Simulation summary

[r²SCAN+D3(BJ)] rhombohedral Al₂Se₂Te in No. 166: ρ_calc = 4.865 g/cm^3, average nearest-neighbor distance = 2.558 angstrom, a-axis lattice constant = 3.759 angstrom, unit-cell parameter c = 28.40 angstrom, mean bond length between the Al site and its 3 nearest neighbours = 2.468 angstrom
[PBEsol] tetragonal HfVO₄ in No. 119: ρ_calc = 6.657 g/cm^3, average nearest-neighbor distance = 1.947 angstrom, a-axis lattice constant = 3.840 angstrom, unit-cell parameter c = 9.926 angstrom, mean bond length between the Hf site and its 6 nearest neighbours = 2.051 angstrom
[r²SCAN+rVV10] Ge2Au2Te5 in P-3m1: ρ_calc = 8.614 g/cm^3, average nearest-neighbor distance = 2.882 angstrom, a-axis lattice constant = 4.163 angstrom, unit-cell parameter c = 15.12 angstrom, mean bond length between the Au site and its 3 nearest neighbours = 2.827 angstrom
[PBEsol] orthorhombic ordered Ga₀.₅Al₀.₅As in No. 26: ρ_calc = 4.499 g/cm^3, average nearest-neighbor distance = 2.450 angstrom, a-axis lattice constant = 3.999 angstrom, lattice parameter b = 6.917 angstrom, unit-cell parameter c = 6.579 angstrom, mean bond length between the As site and its 4 nearest neighbours = 2.454 angstrom
[PBEsol] tetragonal ordered NaIn₀.₅Al₀.₅Cl₃ in No. 123: ρ_calc = 2.404 g/cm^3, average nearest-neighbor distance = 2.682 angstrom, a-axis lattice constant = 5.223 angstrom, unit-cell parameter c = 10.14 angstrom, mean bond length between the In site and its 6 nearest neighbours = 2.673 angstrom
[PBEsol] cubic tungsten silicide (WSi₂) in No. 225: ρ_calc = 8.023 g/cm^3, average nearest-neighbor distance = 2.527 angstrom, a-axis lattice constant = 5.835 angstrom, shortest interatomic distance involving W = 2.527 angstrom [measured: WSi2 (MoSi2 type (C11b), I4/mmm): density = 9.75 g/cm³ (X-ray density)]
[PBE] rocksalt indium mononitride in No. 225: ρ_calc = 8.259 g/cm^3, a-axis lattice constant = 4.697 angstrom [measured: InN (wurtzite, P63mc): density = 6810 kg/m³ (300 K)]
[PBEsol] AgMnP in P-62m: ρ_calc = 7.157 g/cm^3, average nearest-neighbor distance = 2.482 angstrom, a-axis lattice constant = 6.585 angstrom, unit-cell parameter c = 3.592 angstrom, mean bond length between the Ag site and its 4 nearest neighbours = 2.479 angstrom
[rev-vdW-DF2] γ-GeTe in Pnma: ρ_calc = 6.192 g/cm^3, average nearest-neighbor distance = 2.913 angstrom, a-axis lattice constant = 11.96 angstrom, lattice parameter b = 4.222 angstrom, unit-cell parameter c = 4.253 angstrom, shortest interatomic distance involving Ge = 2.913 angstrom [measured: GeTe (R3m): density = 6.14 g/cm³]
[PBEsol] CsCl-type NdCd, biaxially strained by +1% in the (110) plane: ρ_calc = 7.624 g/cm^3, average nearest-neighbor distance = 3.295 angstrom, d_min(Cd–first shell) = 3.295 angstrom, largest Cd–ligand distance in the first coordination shell = 3.328 angstrom, ε⊥ (normal to the (110) plane) = -0.541 %
[PBEsol] orthorhombic MgHg₂S₃ in No. 31: ρ_calc = 5.905 g/cm^3, average nearest-neighbor distance = 2.493 angstrom, a-axis lattice constant = 4.122 angstrom, lattice parameter b = 12.27 angstrom, unit-cell parameter c = 5.802 angstrom, mean bond length between the Hg site and its 4 nearest neighbours = 2.545 angstrom
[PBEsol] Sn in Fm-3m: ρ_calc = 7.434 g/cm^3, average nearest-neighbor distance = 3.347 angstrom, a-axis lattice constant = 4.734 angstrom, mean bond length between the Sn site and its 12 nearest neighbours = 3.347 angstrom [measured: Sn (β (white), I41/amd): density = 7290 kg/m³ (293 K)]
[PBEsol] zincblende gallium bismide, uniaxial [110] strain of +1%: ρ_calc = 7.281 g/cm^3, average nearest-neighbor distance = 2.740 angstrom, d_min(Bi–first shell) = 2.740 angstrom, largest Bi–ligand distance in the first coordination shell = 2.746 angstrom, strain averaged over the two transverse directions = -0.293 %
[PBEsol] SrPbF4 in P4/mmm: ρ_calc = 6.223 g/cm^3, average nearest-neighbor distance = 2.511 angstrom, a-axis lattice constant = 4.119 angstrom, unit-cell parameter c = 5.831 angstrom, mean bond length between the Pb site and its 8 nearest neighbours = 2.542 angstrom
[PBEsol] MgZnTe2 in Cm: ρ_calc = 4.691 g/cm^3, average nearest-neighbor distance = 2.669 angstrom, a-axis lattice constant = 16.29 angstrom, lattice parameter b = 4.396 angstrom, unit-cell parameter c = 7.682 angstrom, lattice parameter β (conventional cell) = 117.4 degrees
[PBEsol] orthorhombic ordered AlP₀.₇₅As₀.₂₅ in No. 38: ρ_calc = 2.719 g/cm^3, average nearest-neighbor distance = 2.379 angstrom, a-axis lattice constant = 3.907 angstrom, lattice parameter b = 7.811 angstrom, unit-cell parameter c = 11.04 angstrom, mean bond length between the Al site and its 4 nearest neighbours = 2.392 angstrom